r²SCAN-D4//ωB97X-D3(BJ) predicts that the gas-phase dissociative electron attachment e⁻ + PtOF2 → PtOF + F⁻ (remark: not checked against measurements; a ground state's spin is unsure) has a minimum energy thermochemically required for the reaction at 0 K of -0.23 eV.
r²SCAN+rVV10 predicts that an AbA-BaB-stacked antiparallel bilayer with WS₂ on top of MoS₂ (sites lettered from the bottom, anions in capitals, strained to a common lattice, doped by two symmetric gates, carriers at 300 K, atoms held fixed, steps are vacuum above minus below, each extrapolated to the plane midway between the outermost atoms) (remark: this method missed its lab check) has a ΔV at nh = 3×10¹³ cm⁻² of 88.8 mV, a ΔV at nh = 1×10¹³ cm⁻² of 53.8 mV, a ΔV at nh = 0.3×10¹³ cm⁻² of 38.2 mV, a potential step ΔV at zero doping of 30.9 mV, an electrostatic potential step at ne = 0.3×10¹³ cm⁻² of 61.6 mV and an electrostatic potential step at ne = 1×10¹³ cm⁻² of 132.6 mV.
PBE0-D3(BJ) gives the gas-phase reaction GeH3(vinyl) → GeH2 + C2H4 (remark: not checked against measurements) a ΔH_rxn at 298 K of 145.2 kJ/mol and an entropy of reaction at 298 K and 1 bar of 140 J/(mol K).
scalar-relativistic ωB97M-V gives a free pair of neutral tantalum and tungsten atoms (pair energy minus the sum of the isolated-atom energies, lowest state found) (remark: not checked against measurements; lacks spin-orbit coupling, which matters here) a V(r = 1.1 Å) of 153.7 eV, a V(r = 1.2 Å) of 91.19 eV, a V(r = 1.3 Å) of 53.18 eV, a V(r = 1.4 Å) of 29.91 eV, a V(r = 1.5 Å) of 15.82 eV and a V(r = 1.6 Å) of 7.553 eV.
ωB97M-V//ωB97X-D3(BJ) predicts that the gas-phase dissociation SiCpMe2⁻ → SiCpMe⁻ (rearranged) + CH3 (remark: not checked against measurements) has an E_diss at 0 K of 3.16 eV.
DD-PBE0 on HSE06 geometries gives Au on Si's site next to interstitial H in diamond cubic Si (space group Fd-3m) (charge +1, spin 1/2, about C1 symmetry, nucleus: H with 1 Si at 1.65 Å and 1 Au at 1.73 Å, part of the defect, 2.83 Å from the atom with the most spin) a ¹H isotropic hyperfine coupling constant of -11.6 MHz, a ¹H dipolar hyperfine coupling T (A∥ = a_iso + 2T) of 2.35 MHz and a ∫(ρ↑ − ρ↓) dV over the atom's Voronoi cell of 0.025 electrons.
RPBE//r²SCAN+rVV10 gives the reaction N-ZrCl3* + NH3 → N-ZrCl2(NH2)* + HCl (co-reactant's ligand exchange; following N-H* + ZrCl4 → N-ZrCl3* + HCl; the grafted Zr is bonded to one N and three NH2 of the surface) on β-Si₃N₄ (0001) surface with NH₂ and NH densities of 6.0 and 6.0 nm⁻², respectively (surface cell area 1.50 nm²) (remark: not checked against measurements) an E_ads of the unreacted molecule (negative = bound) of -0.20 eV, a net reaction energy including product desorption, from separated reactants to separated products of 1.27 eV, an E(separated products, best site found) − E(separated reactants) of 1.21 eV, a reaction energy excluding product desorption (separated reactants to adsorbed products) of 1.06 eV and a desorption energy of the gaseous product of 0.20 eV.
r²SCAN-D4/SMD//B3LYP-D4 gives aqueous-phase rupture of the Ge–O linkage in GeF₃-OSiH₃, a cluster mimicking the oxide on SiGe, by the HF₂⁻ anion (explicit solvation by 3 further H2O, 1 mol dm⁻³ etchant, by an associative mechanism) (remark: this method missed its lab check; no saddle was found, so a constrained structure stands in for it; in ωB97M-V/SMD it lies below a neighboring minimum, so is no barrier from that side) a relative Gibbs energy of TS1 (Ge-F formation, 25 °C, separated reactants taken as zero) of 24.3 kJ/mol.
r²SCAN + transition-state theory with r²SCAN vibrations gives Ni₅Al₃ (space group Cmmm, no. 65) (Ni-rich by 0.2 at.%, lattice parameter a smaller than b) (remark: this method missed its lab check on diffusion in compounds; a lower path may exist; a lower form of the defect may exist) a -d ln D/d(1/kBT) at 300 °C, D being the net-transport (not tracer) diffusivity of Al along a of 3.44 eV, a log10 of the mass-transport (non-tracer) diffusion coefficient of Al along the a axis in cm²/s at 100 °C of -48.9, a log10 of the mass-transport (non-tracer) diffusion coefficient of Al along the a axis in cm²/s at 300 °C of -32.8, a log10 of the mass-transport (non-tracer) diffusion coefficient of Al along the a axis in cm²/s at 400 °C of -28.3, an Arrhenius prefactor of the a-axis net-transport (non-tracer) diffusivity of Al of 0.003 cm²/s and an a-axis diffusion activation volume of Al for net transport, not tracer diffusion of 0.82 atomic volumes.
HSE06-D3(BJ)//r²SCAN+rVV10 predicts that the etch step HBr(g) → Br (on 1 Cu) + H (on 1 O) (HBr splitting its H-Br bond, starting over Cu and O) on pristine Cu₂O(111) (1.24 nm² supercell) (remark: not checked against measurements; the surface is metastable, as it has a lower form) has a ΔE_rxn from isolated reactants to product of -2.31 eV.
rev-vdW-DF2 gives gaseous Ba(diglyme)(C2H12B2N)2 (C2H12B2N has SMILES [BH3-][N+]([BH3-])(C)C) (from the crystal with space group Pnma, 4 formula units per primitive cell, hypothetical packing copied from the Ca analogue) a μ of 6.90 D, a Ba-O bond length (avg.) of 2.817 angstrom and a Ba-B bond length (avg.) of 3.130 angstrom.
r²SCAN+rVV10 predicts that AlN(10-10), with one NH2 on each top Al and one H on each top N, after replacing 2.2 NH2 per nm² by F (surface unit cell of 0.93 nm²) has an initial-state mean Bader charge of the surface aluminum atoms that go on to bond 1 added F of 2.51 e, a mean Bader charge of surface Al bonded to 1 added F, after modification of 2.53 e, an initial mean bond distance to back-bonded N neighbors, intact bonds, for surface Al that takes up 1 added F of 1.898 angstrom and a mean Al–N back-bond length after modification, intact back bonds of surface Al bonded to 1 added F of 1.877 angstrom.
DFT (r2SCAN) gives Sn_Si at the (001) stacking fault in TiSi₂ (titanium disilicide) (space group Fddd, no. 70) (displacement vector 1/4[110], lattice parameters b < a < c) (remark: not checked against measurements) an E_seg at the site nearest the fault plane, negative for binding of -0.107 eV.
r²SCAN+rVV10 gives Sc-V co-doped m-ZrO₂ (P21/c), 9.38 cat% Sc and 9.38 cat% V (σ = 0, single SQS configuration, Zr₂₆Sc₃V₃O₆₄) a Bader charge of Sc (average) of 2.12 e, a Bader charge of Zr (average) of 2.68 e, a Bader charge of V (average) of 2.36 e and a Bader charge of O (average) of -1.30 e.
PBE0-D3(BJ)//ωB97X-D3(BJ) gives the gas-phase dissociative electron attachment e⁻ + Mo(allyl)(CO)2 → Mo(CO)2⁻ + allyl (remark: not checked against measurements; a ground state's spin is unsure) a minimum energy thermochemically required for the reaction at 0 K of 1.65 eV.
r²SCAN+rVV10 predicts that the reaction In* + 3 F* + 2 SiBr4(g) → In vacancy + InFBr2(g) + 2 SiFBr3(g) at a top In atom (originally bonded to 3 O and 3 F) on fluorinated bixbyite In₂O₃(111), F areal density 3.4 × 10¹⁴ cm⁻² (surface unit cell of 1.78 nm²) (remark: this method missed its lab check on which materials etch) has an energy change of the overall reaction per etched atom of 3.83 eV.
DFT (PBEsol) gives (Ga, Cl) co-doped rutile TiO₂ with 1 Ga replacing Ti and 1 Cl replacing O in 8 formula units (lowest-energy config. found, stress = 0, SG Cm, ideal rutile axes, a ≤ b) (remark: not checked against measurements) a lattice parameter along the a axis of 4.704 angstrom, a unit-cell edge length b of 4.704 angstrom, a length of lattice vector c of 2.970 angstrom, a V per formula unit of 32.77 Å3 and a maximum deviation from 90° of the angles between lattice vectors of 4.1 deg.
hybrid DFT (HSE06) predicts that N_O in amorphous In-Ga-Zn-O (In:Ga:Zn = 3:2:1) (O site coordinated by one Ga (1.89 Å), one Zn (1.94 Å) and two In (2.18, 2.49 Å) in the pristine host) (remark: a learned potential made the glass; not checked against measurements, and a related check on crystals missed; one site in one model) has an incorporation energy of ½N₂ into the O vacancy (initial charge 0, final charge -1, Fermi energy at the CBM, negative if exothermic) of -0.03 eV and an incorporation energy of ½N₂ into the O vacancy (initial charge +2, final charge -1, Fermi energy at the CBM, negative if exothermic) of -0.08 eV.
r²SCAN+rVV10 gives o-Hf₀.₇₅Zr₀.₂₅O₂ (Pca2₁, polar) with 1.56% of O sites vacant and uncompensated (σ = 0, single SQS configuration, Hf₂₄Zr₈O₆₃) (remark: not checked against measurements) an isotropic aggregate bulk modulus, (KV + KR)/2 of 220 GPa and a polycrystalline shear modulus in the Hill approximation of 116 GPa.
RPBE//rev-vdW-DF2 predicts that the reaction C2H5* → CH3* + CH2* on Ni(111) has a forward barrier Ea,fwd, referenced to the adsorbed reactant of 1.07 eV.
DD-RSH-CAM predicts that a Ce-on-Zn substitution (Ce_Zn) in ZnInGaO₄ (IGZO) (space group R3m, no. 160) (remark: less sure for a partly filled d or f shell; the host's gap may be too wide; not checked against measurements) has a (+2/+1) charge transition level above the VBM of 3.34 eV and a (+2/+1) charge transition level below the CBM of 1.13 eV.
RPBE//r²SCAN+rVV10 predicts that the reaction ScCl2* + F* + HCl(g) → ScCl3* + HF(g) at a top Sc atom (originally bonded to 6 F) on ScF3(100) at its sixfold site (1.62 nm² cell) (remark: not checked against measurements; a state may be metastable) has a ΔE_rxn for the ligand-uptake step of 0.86 eV.
LAK ΔSCF on r²SCAN geometries gives the O atom (of those within 4 Å) whose 1s level changes most at interstitial H (charge -1) in amorphous In-Zn mixed oxide with a molar In-to-Zn ratio of 1:5 (remark: not checked against measurements; a learned potential made the glass; most sites probably have a lower form) a dispersion (1 s.d.) of oxygen 1s core-level shifts among 8 sites of 0.32 eV.
DFT (r2SCAN) predicts that an In atom (bonded to 5 O; 2.29 Å from the defect) at an O vacancy (charge +2; the missing O was bonded to 4 In; nearest metals In at 2.3 Å, In at 2.5 Å, In at 2.6 Å, In at 2.7 Å and Zn at 3.2 Å) in amorphous In-Zn mixed oxide with a molar In-to-Zn ratio of 5:1 (remark: such values missed their lab check, which had only other elements; a learned potential made the glass) has a ¹¹⁵In NMR quadrupolar coupling parameter C_Q of 312 MHz and a η (EFG) of 0.44.
ωB97M-V//ωB97X-D3(BJ) predicts that the gas-phase dissociative electron attachment e⁻ + Si2HCl5 → Si(SiCl3)Cl2 + H⁻ (parent molecule: pentachlorodisilane) (remark: not checked against measurements) has a minimum energy thermochemically required for the reaction at 0 K of 2.98 eV.
r²SCAN with HSE06 band edges predicts that a Cd-on-Al substitution (Cd_Al) in CuAu-ordered Ga₀.₅Al₀.₅As (ordered alloy) (remark: may be too deep; only probably shallow; this method missed its lab check) has a (0/-1) charge transition level above the VBM of 0.12 eV and a (0/-1) charge transition level below the CBM of 1.73 eV.
DFT (r2SCAN) gives an O vacancy with added 2 H near the interface of amorphous HfO2 on amorphous InGaZnO4 (2.4 Å into the amorphous InGaZnO4 from interface 1) (remark: one site in one model; includes a wider rearrangement of the stack; a lower structure may be missing; the passivant doesn't stay bonded at the defect; not checked against measurements) an energy released on binding 2 free H atoms, for EF = E_VBM of amorphous InGaZnO₄ of 9.37 eV, a binding energy against dissociation into 2 free H atoms (positive = bound), at EF = EV + Eg/2 of amorphous InGaZnO₄ of 7.86 eV and a binding energy of 2 H relative to free atoms (positive = bound), with the Fermi level at the conduction band minimum of amorphous InGaZnO₄ of 6.35 eV.
hybrid DFT (HSE06) gives a Cr-on-Si substitution (Cr_Si) in alpha-quartz silicon dioxide (lowest-energy configuration for each charge state) (remark: the supercell may bias an open shell's anisotropy; not checked against measurements) a Fermi level above EV at which the stable charge state changes between 0 and -1, for a hydrostatic volume change of -1.5% of 4.654 eV, a Fermi level above EV at which the stable charge state changes between 0 and -1, for a hydrostatic volume change of +1.5% of 4.584 eV, a defect level E(0/-1) − Ev, (001) biaxial strain of -2% of 4.741 eV, a defect level E(0/-1) − Ev, (001) biaxial strain of +2% of 4.475 eV, a Fermi level above EV at which the stable charge state changes between 0 and -1, for the lowest-energy defect orientation at -1% strain under uniaxial stress along [100] of 4.626 eV and a Fermi level above EV at which the stable charge state changes between 0 and -1, for the lowest-energy defect orientation at +1% strain under uniaxial stress along [100] of 4.562 eV.
r²SCAN+rVV10 gives the etch step *PtO + *O → PtO2(g) (the Pt is an adatom, and takes O from the terrace) on Pt(111) with a terrace O coverage of 3.7 nm⁻² (surface unit cell of 1.07 nm²) (remark: not checked against measurements; a structure isn't fully relaxed) a reaction energy to the adsorbed product in its lowest form found of -0.66 eV.
RPBE on rescaled PBEsol geometries predicts that the solute Mo on the (0001) surface of Ru (space group P63/mmc) (unreconstructed, with the B step (close-packed, with a triangular microfacet), on the vicinal (01-19) surface with terraces 10.5 Å wide on average, between A and B steps in turn, one Mo per 8.1 Å of step, with Mo in place of a top-layer Ru atom at the step's foot) has a local magnetic moment on Mo of 0.0 μB.
HSE06 on r²SCAN geometries gives a Ga atom (bonded to 4 O at 1.80 to 1.86 Å) in amorphous InGaZnO_x (In/Ga/Zn molar ratio 1/1/2) (undefected host, quenched structure no. 3) (remark: such values missed their lab check; a learned potential made the glass) a ⁷¹Ga C_Q of 12.0 MHz.
DFT (r2SCAN) gives interstitial C at the Σ5 (310)[001] symmetric tilt grain boundary in θ-CuAl2 (1 solute atom per 0.91 nm²) (remark: not checked against measurements) a ΔW_sep per solute atom (Rice-Wang), solute at the most stable site of either fracture surface, negative for embrittlement of -0.35 eV, a change in ideal work of separation per area, solute in its most stable free-surface site on either side of -0.06 J/m^2 and a surface binding energy of the solute with respect to an interstitial site in bulk CuAl₂, most stable site on either fracture surface, negative for binding of -0.64 eV.